{"formula": "CoPt2Ni2", "sg": "R3m", "xc": "r2SCAN+rVV10", "mean density of states in a window of roughly ±0.4 eV centred on EF [states/eV per atom]": 0.964, "spin polarization near the Fermi level [%]": -62.87, "largest local spin magnetic moment μ_spin [μ_B]": 2.110}
{"formula": "Ba3Se2Po", "sg": "P-3m1", "case": "neutral interstitial H atom, 24 atoms per supercell, pure elements as reference", "xc": "r2SCAN+D4", "formation enthalpy [eV]": 1.61}
{"formula": "Ti5Ga2C3", "sg": "R-3m", "case": "neutral Ti vacancy defect (site 1 of 3), simulation box of 40 atoms", "xc": "PBEsol", "mean density of states in a window of roughly ±0.4 eV centred on EF [states/eV per atom]": 0.392}
{"formula": "YMn3Ga4O12", "sg": "Im-3", "xc": "SevenNet-0 (machine-learned potential)", "remark": "not the ground state", "G_Hill [GPa]": 82.80, "modulus of elasticity (Hill average) [GPa]": 215.2, "single-crystal elastic constant C11 [GPa]": 280.7, "single-crystal elastic constant C12 [GPa]": 128.3, "single-crystal elastic constant C44 [GPa]": 87.52, "highest Γ-point phonon frequency of the simulation cell [cm-1]": 598.1}
{"formula": "ZrRh5Al4", "case": "(101) surface slab, ~9 Å thick, indexed on the ordered crystal's axes", "xc": "HSE06", "electron work function [eV]": 3.67}
{"formula": "TaNbC2", "sg": "P31m", "xc": "r2SCAN+SOC", "mean density of states in a window of roughly ±0.4 eV centred on EF [states/eV per atom]": 0.455}
{"formula": "(0 0 1) ScPtIn2 surface", "sg": "Cmcm", "case": "15.1-Å-thick slab", "xc": "PBEsol", "E_surf [J/m2]": 1.33}
{"formula": "Mo2Se3Te", "sg": "P-1", "xc": "r2SCAN+D3(BJ)", "mean density of states in a window of roughly ±0.4 eV centred on EF [states/eV per atom]": 0.269}
{"formula": "Ba2Au4AgSi3", "sg": "C222", "case": "As at the Si position (5-fold site), site fraction 1/9", "xc": "HSE06", "substitutional energy [eV]": -0.76}
{"formula": "(1 0 0) Ta4Nb4Mo surface", "sg": "I4/mmm", "case": "9.8-Å-thick slab", "xc": "PBEsol", "E_surf [J/m2]": 2.80}
{"formula": "(1 1 0) L21 ZrNi2Ga surface", "case": "4.3-Å-thick slab", "xc": "BEEF-vdW", "calculated electronic band gap [eV]": 0.00, "lab value": "bulk ZrNi2Ga (L2_1 Heusler, Fm-3m): band gap 0 eV (a metal, no gap)"}
{"formula": "CV2", "sg": "P-3m1", "case": "Bi substituting for V, 16.7% Bi", "xc": "HSE06", "mean density of states in a window of roughly ±0.4 eV centred on EF [states/eV per atom]": 0.342}
{"formula": "(1 0 0) CuIn2AsTe2 surface", "sg": "I-4m2", "case": "4.4-Å-thick slab", "xc": "HSE06", "VBM depth below vacuum [eV]": 4.91}
{"formula": "(11-20) RhCoPt2 surface", "sg": "R-3m", "case": "8.1-Å-thick slab", "xc": "BEEF-vdW", "net magnetization [μB per atom]": 0.67}
{"formula": "ScSeS", "sg": "P-1", "xc": "SevenNet-0 (machine-learned potential)", "lowest zone-center optical phonon frequency (negative if imaginary) [cm-1]": 73.38}
{"formula": "Ba3Fe2AlO9", "sg": "P-3m1", "case": "Sr substituting for Ba (site 2 of 2), 1 in 9", "xc": "PBEsol", "mean density of states in a window of roughly ±0.4 eV centred on EF [states/eV per atom]": 0.269, "spin polarization near the Fermi level [%]": 6.01, "total spin moment per cell [μ_B]": 20.59, "largest local spin magnetic moment μ_spin [μ_B]": 2.681}
{"formula": "PdAu2Al6", "sg": "Immm", "case": "(001) surface, 12.6 Å film", "xc": "MS0", "mean density of states in a window of roughly ±0.2 eV centred on EF [states/eV per atom]": 0.385}
{"formula": "Ge5Si7", "sg": "Pm", "case": "neutral Si vacancy defect (site 6 of 7), simulation box of 24 atoms", "xc": "GFN1-xTB (tight binding)", "calculated energy gap between occupied and unoccupied states [eV]": 0.000}
{"formula": "wadsleyite (Mg2SiO4)", "sg": "Imma", "case": "B substituting for Si, 1 in 4", "xc": "r2SCAN", "total spin moment per cell [μ_B]": 1, "largest local spin magnetic moment μ_spin [μ_B]": 0.484}
{"formula": "RuAsO4", "sg": "I41md", "case": "N at the O position (next to 2 As and 1 Ru), site fraction 1/16", "xc": "PBEsol+DMFT", "largest long-lived d-shell local moment in the paramagnetic state [μ_B]": 1.599, "largest instantaneous d-electron local moment [μ_B]": 2.025}
{"formula": "(1 0 0) Ir2CuO6 surface", "sg": "P42/mnm", "case": "4.5-Å-thick slab", "xc": "PBEsol", "mean density of states in a window of roughly ±0.2 eV centred on EF [states/eV per atom]": 0.773}
{"formula": "(0 0 1) RbSrCl3 surface", "sg": "Pnma", "case": "11.4-Å-thick slab", "xc": "r2SCAN+SOC", "VBM depth below vacuum [eV]": 7.05}
{"formula": "(1 1 0) SrScAgSeTe2 surface", "sg": "Cmcm", "case": "8.1-Å-thick slab", "xc": "HSE06", "VBM depth below vacuum [eV]": 5.27}
{"formula": "RhGeTe", "sg": "Pbca", "xc": "HSE06", "remark": "doubtful: it includes the strain energy of another functional's geometry", "heat of formation [eV atom⁻¹]": -0.69}
{"formula": "CaLa2SnN", "sg": "P2/m", "case": "S at the N position, site fraction 1/6", "xc": "r2SCAN", "remark": "doubtful", "substitutional energy [eV]": -0.26}
{"formula": "δ-Pd2Al3", "case": "Ag at the Pd position, doped with 3.57% silver", "xc": "r2SCAN", "mean density of states in a window of roughly ±0.4 eV centred on EF [states/eV per atom]": 0.218}
{"formula": "(1 1 0) Sc5FeZn4 surface", "sg": "P4/mmm", "case": "4.6-Å-thick slab", "xc": "HSE12", "remark": "doubtful: it includes the strain energy of another functional's geometry", "E_surf [J/m2]": 1.60}
{"formula": "Sc8ZrN6", "sg": "R-3", "case": "neutral Zr-on-Sc antisite (3-fold site), 30-atom cell", "xc": "HSE06", "mean density of states in a window of roughly ±0.4 eV centred on EF [states/eV per atom]": 0.283}
{"formula": "ZrTiS4", "sg": "P2/m", "xc": "BEEF-vdW", "average volume per atom [Å³/atom]": 22.9}
{"formula": "LaPtAs", "sg": "P63/mmc", "xc": "LDA", "mean density of states in a window of roughly ±0.4 eV centred on EF [states/eV per atom]": 0.369}
{"formula": "Ti2MoC2Si", "sg": "P63mc", "case": "neutral C vacancy (next to 6 Ti), 48-atom cell", "xc": "r2SCAN", "mean density of states in a window of roughly ±0.4 eV centred on EF [states/eV per atom]": 0.344}
{"formula": "Ga2SeTe2", "sg": "Cm", "case": "Bi substituting for Te, 1 in 14", "xc": "PBEsol", "substitutional energy [eV]": 1.16}